Calculated properties

thermal ALD of Rh on Rh(111) from Rh(EtCp)(CO)2, then chd, doses: 10 Pa for 2 s then 100 Pa for 10 s, with 5 s purges, chd: 1,3-cyclohexadiene; a mean-field microkinetic model on optB88-vdW//rev-vdW-DF2 (worse than guessing on published processes) (remark: this model missed its lab check; the model has no sink for the precursor's carbon, so any that stays limits growth; no growth of Rh, with solid C favoured; that may be false, as this functional puts deposition too far uphill); net Rh growth per cycle at 200 °C 0.048 atoms/nm²